{"formula": "O_i in low-density a-InGaZnO4 (ρ = 4.75 g/cm³)", "case": "site with a peroxide configuration at q = 0, O–Zn = 2.01 Å and O–In = 2.25 Å on one O, O–Ga = 1.90 Å and O–In = 2.27 Å on the other", "xc": "HSE06 (relaxed in HSE06)", "remark": "a learned potential made the glass; not checked against measurements, and a related check on crystals missed; one site in one model", "charge-state transition level (0/2−) referenced to the VBM [eV]": 1.61}
{"formula": "AlH2* + CuCl* → AlH2Cl* + Cu* step on the (001) surface of θ-CuAl2 with Al termination", "xc": "optB88-vdW//rev-vdW-DF2", "remark": "this method puts whole depositions too far uphill; the surface itself rearranges", "ΔE_rxn (species adsorbed separately) [eV]": -0.03}